DFT results

We ran PET-MAD-S 1.6 (machine-learned potential) on ordered In0.75Ga0.25Sb (P-43m) and found that its shear modulus (Hill average) is 21.94 GPa, its Young's modulus (Hill average) is 56.39 GPa, its highest zone-centre vibration of the computed cell is 192.5 cm⁻¹, its energy of mixing from InSb and GaSb in the F-43m structure is 14.09 meV/atom, its Poisson's ratio (Hill average) is 0.285 and its Vickers hardness (empirical estimate) is 3.313 GPa.

We ran r2SCAN meta-GGA on ordered Sc0.5Al0.5N (P4/mmm) and found that its highest zone-centre vibration of the computed cell is 651.6 cm⁻¹ and its energy of mixing from ScN and AlN in the Fm-3m structure is 208.7 meV/atom.